| Crystal | Symmetry | System | Method | Remark | Result | experiment |
|---|---|---|---|---|---|---|
| HgPtCl6 | C2/m | +3% uniaxial strain along [001] | rVV10 | - | lowest optical phonon at the zone centre (negative if imaginary) 45.01 cm⁻¹ | - |
| Ca6InGaO2 | No. 225 | - | vdW-DF-C09 | - | volume 21.8 Å³/atom | - |
| MgY4Se7 | No. 8 | +3% axial strain along [010] at fixed cross-section | r2SCAN | - | energy relative to the unstrained cell 8.785 meV/atom; uniaxial stress, positive in tension 3.604 GPa | - |
| LiF | No. 225 | (110) plane strained biaxially by +1.6%, remaining dimensions unchanged | PET-OMat-S (machine-learned potential) | - | energy relative to the unstrained cell 2.028 meV/atom; mean in-plane stress, positive in tension 2.456 GPa | - |
| Pt3Cu | No. 139 | - | HSE06 | doubtful | mean Fermi velocity 3.339 10⁵ m/s | - |
| NbRuAl | No. 187 | - | HSE06 | - | density of states within about 0.2 eV of the Fermi level 0.622 states/eV per atom; mean Fermi velocity 5.307 10⁵ m/s; elastic constant C11 320.7 GPa; elastic constant C12 222.0 GPa; elastic constant C13 115.3 GPa; elastic constant C33 324.1 GPa | - |
| LaCuGa6 | P4/mmm | - | PBEsol | - | density of states within about 0.2 eV of the Fermi level 0.222 states/eV per atom; shear modulus (Hill average) 46.12 GPa; Young's modulus (Hill average) 117.0 GPa; elastic constant C11 128.8 GPa; elastic constant C12 59.08 GPa; elastic constant C13 54.59 GPa | - |
| Sc3As2S | No. 164 | +3.6% biaxial strain parallel to (0001) | HSE12 | - | density of states within about 0.2 eV of the Fermi level 0.249 states/eV per atom; energy relative to the unstrained cell 27.86 meV/atom; mean in-plane stress, positive in tension 6.052 GPa | - |
| RbHgGaF6 | P312 | - | PBEsol | - | formation energy -2.32 eV/atom | - |
| Zn4SeS2Te | No. 8 | - | PBEsol | - | formation energy -0.63 eV/atom | - |
| ilmenite CdSnO3 | No. 148 | +1.5% axial strain along [11-20] at fixed cross-section | evGW0@r2SCAN | - | calculated band gap 2.53 eV | unstrained CdSnO3 (ilmenite, R-3): band gap 3.07 eV |
| CaICl | No. 12 | - | r2SCAN+D3(BJ) | - | density 3.267 g/cm³; mean distance to the nearest neighbour 2.862 Å; lattice constant a 27.01 Å; lattice constant b 4.301 Å; lattice constant c 7.322 Å; β of the conventional cell 104.6 ° | - |